Cd2Be2TeSe3 (space group No. 5); r²SCAN+rVV10; calculated Eg 2.0 eV
CaO (space group P4/mmm); DFT-r2SCAN; total magnetic moment per atom 0.0 μ_B/atom
CsIrPtSiAs (space group Imm2), (001) surface; DFT-r2SCAN; surface energy γ 0.3 J/m2
AgSbO3 (space group R-3c); DFT-HSE06; calculated Eg 1.1 eV [experiment: AgSbO3 (phase not stated): band gap = 2.58 eV]